formula; symmetry; system; method; remark; result
hexagonal titanium diboride; P6/mmm; interstitial aluminum diffusion; HSE06 on r2SCAN geometries; "not checked against measurements; a hybrid on so coarse a k-mesh is unreliable in a metal"; migration barrier within the (001) plane 2.66 eV
amorphous InGaZnO4 quenched at 270 K/ps; -; "O atom (bonded to 3 In and 1 Zn; 2.43 Å from the defect) at an O vacancy holding two H (charge 0; as two H on metals; the missing O was bonded to 1 In, 1 Ga and 2 Zn; nearest metals Ga at 1.9 Å, Zn at 2.1 Å, Zn at 3.1 Å, In at 3.3 Å and In at 3.4 Å)"; LAK on r2SCAN geometries; "such values missed their lab check; a learned potential made the glass; includes a lasting rearrangement of the glass"; C_Q(¹⁷O) -2.32 MHz
abstraction reaction MoO2Br2 + SiCl3 → MoO2Br + SiBrCl3 in the gas phase; -; -; ωB97X-D3(BJ); -; "change in entropy from reactants to products at 298 K and 1 bar 8.3 J/(mol K); vibrational zero-point term in Δ_rH -0.2 kJ/mol"
trigonal Al3Cu2; P-3m1; chlorine interstitial; LAK + defect scattering theory; "not checked against measurements; another form has nearly the same energy"; Δρ_0,avg/c in the dilute limit 15.3 μΩ cm per at.%
wurtzite GaN; P63mc; Os on Ga's site, net spin 2 μB at charge +3 and 1 μB at charge +2; DD-r2SCAN; such values missed their lab check; "vertical luminescence energy for conduction-band electron capture, initial defect charge +3 2.49 eV; vertical photoionisation energy for electron release from charge state +2 3.61 eV; photon energy of vertical emission on hole capture at charge +2, if radiative 0.08 eV; vertical photoionization energy for hole emission from charge state +3 1.20 eV"
the reaction CH2NC* → CHNC* + H* on Ir(111); -; -; rev-vdW-DF2; not checked against measurements; reaction energy for separately adsorbed reactants and products 0.21 eV
polar o-phase (Pca21) ZrO2 (101) film with 8 layers of metal ions and vacuum on both sides; -; polar direction c, surface excess of 3 O per 37 Å² on each side, as peroxo species; r2SCAN+rVV10; not checked against measurements; "mean cation q_Bader (cation layer 1 from the +P face) 2.64 e; mean cation q_Bader (cation layer 2 from the +P face) 2.65 e; mean cation q_Bader (cation layer 3 from the +P face) 2.67 e; mean cation q_Bader (cation layer 4 from the +P face) 2.68 e; mean cation q_Bader (cation layer 5 from the +P face) 2.68 e; mean cation q_Bader (cation layer 6 from the +P face) 2.70 e"
asymmetric 45.0° grain boundary (4 -4 1)/(-1 -14 10) (Σ99) in CsCl-type RuAl; -; -; DFT-r2SCAN; -; "interfacial excess volume per unit area 0.37 Å; smallest distance between two Al atoms 2.52 Å; minimum Al-Ru internuclear distance 2.32 Å; smallest distance between two Ru atoms 2.36 Å"
amorphous 1:1:4 indium-gallium-zinc oxide; -; "O atom (bonded to 3 In and 1 Ga; 3.26 Å from the defect) at interstitial H (charge -1; as a hydroxyl; nearest metals Zn at 2.3 Å, In at 2.6 Å, Ga at 2.7 Å, In at 2.8 Å and Ga at 2.8 Å)"; DFT-r2SCAN; "such values missed their lab check; a learned potential made the glass; it may ionize in a larger cell; metals trap two of the electrons, and in HSE06 such forms are almost never as stable as charge +1"; "C_Q(¹⁷O) -1.91 MHz; electric field gradient asymmetry parameter 0.62"
Pd segregant at the Ti-terminated Cu(111)/TiN(111) coincidence interface; -; area per solute 0.66 nm², supercell with 4:3 surface cells, rotation angle 30°, in-plane strains in TiN of -2.4% and -2.4%; RPBE; "the same calculation in r2SCAN missed its lab check; an idealized interface, with no sites tried inside the TiN; the conductor would break within itself first"; free-surface minus interface segregation energy per solute atom (Rice-Wang, negative = embrittling), with the solute on the Cu fracture surface 0.13 eV
bare (110)-oriented tantalum surface; -; "Ru atom (in C8H10O2Ru; bonded to 6 C, and to Ta of the surface) of the adsorbed product of the step Ru(dmbd)(CO)3 → Ru(dmbd)(CO)2* + CO* (dmbd = 2,3-dimethylbutadiene), 0.81 nm⁻² coverage"; r2SCAN ΔSCF on r2SCAN+rVV10 geometries; "its lab check passed, but had no case like this; its calibration, in a metal, may not carry over; the product may have lower forms; less sure for a transition metal in a compound"; Ru 3d5/2 core-level binding energy relative to E_F (calibrated against one experimental peak) 280.24 eV
the reaction cyclo[CH(SiCl2)CHCHCHCH]* → cyclo[CH(SiCl)CHCHCHCH]* + Cl* on Si-terminated MnP-type RhSi(011) (axes b < a < c); -; -; optB88-vdW//rev-vdW-DF2; the same calculation in rev-vdW-DF2 missed its lab check; barrier height from the adsorbed reactant to the transition state 0.42 eV
cubic silver; Fm-3m; free-standing 0.62 nm thick (100) film, 3 monolayers, 300 K, transport along [001]; DFT-r2SCAN; not checked against measurements; "ballistic-limit G/W (chemical potential shift Δμ = -0.2 eV) 6.55 G₀/nm; ballistic-limit G/W (chemical potential shift Δμ = -0.1 eV) 6.95 G₀/nm; ballistic-limit G/W (chemical potential shift Δμ = +0.1 eV) 7.45 G₀/nm; ballistic-limit G/W (chemical potential shift Δμ = +0.2 eV) 7.70 G₀/nm"
polar o-phase (Pca21) HfO2 (111) film with 5 layers of metal ions and vacuum on both sides; -; biaxially strained by +1.5%, bare surfaces, polar axis [001]; r2SCAN+rVV10; "not checked against measurements; includes the effect of the field from its faces' net charge"; "surface excess stress per side of the slab, parallel to the 7.21 Å cell axis (negative if compressive) 2.99 N/m; excess stress per surface transverse to the 7.21 Å cell edge (positive values tensile) 1.68 N/m; absolute off-diagonal in-plane component of the excess stress tensor per face, with one axis along the 7.21 Å cell edge 0.11 N/m"
diamond cubic silicon; Fd-3m; single vacancy adjacent to germanium at a substitutional site, charge +1, spin 1/2, about Cs symmetry, nucleus: Ge with 3 Si at 2.40 to 2.44 Å, part of the defect, 3.78 Å from the atom with the most spin; DFT-HSE06; "sensitive to the k-mesh; the isotropic part lacks core polarization"; "⁷³Ge Fermi contact hyperfine interaction -28.2 MHz; anisotropic ⁷³Ge hyperfine coupling constant b (A∥ = a + 2b) -2.50 MHz"
planar-constrained hexagonal h-AlN with 33.3% of the cations replaced by Lu; -; film constrained in plane to the (0001) net of the wurtzite phase, equibiaxial strain -1%, alloy modeled by one Al32Lu16N48 SQS; r2SCAN+rVV10; -; "Bader charge of Al (average) 2.50 e; Bader charge of Lu (average) 1.90 e; Bader charge of N (average) -2.30 e"